Simulation summary

crystal, case, theory, remark, total electron-impact ionization cross section at 100 eV [Å²], total electron-impact ionization cross section at 200 eV [Å²], total electron-impact ionization cross section at 500 eV [Å²], total electron-impact ionization cross section at 1000 eV [Å²]
gaseous BEt3, name: triethylborane, binary-encounter-Bethe (BEB) theory on Hartree-Fock orbitals with an ωB97M-V threshold, not checked against measurements, 18.3, 14.4, 8.35, 5.04
gaseous BiCl3, name: bismuth trichloride, binary-encounter-Bethe (BEB) theory on Hartree-Fock orbitals with an ωB97M-V threshold, not checked against measurements, 12.6, 9.58, 5.42, 3.23
gaseous Ga(OSiH3), name: (siloxo)gallium, binary-encounter-Bethe (BEB) theory on Hartree-Fock orbitals with an ωB97M-V threshold, not checked against measurements, 8.06, 6.52, 4.00, 2.51
gaseous SiCl3(NCO), name: trichloro(isocyanato)silane, binary-encounter-Bethe (BEB) theory on Hartree-Fock orbitals with an ωB97M-V threshold, not checked against measurements, 14.3, 11.5, 6.83, 4.15